Computed values

a mean-field microkinetic model on optB88-vdW//rev-vdW-DF2 (worse than guessing on published processes) gives thermal ALD of Ru on Ru(0001) from Ru(MeCp)2, then NH3, then H2 (doses: 10 Pa for 2 s then 100 Pa for 10 s then 100 Pa for 10 s, with 5 s purges) (remark: this model missed its lab check; the model has no sink for the precursor's carbon, so any that stays limits growth; self-limited growth, with solid C favoured) a net number of Ru atoms deposited per unit area per cycle at 400 °C of 0.76 atoms/nm².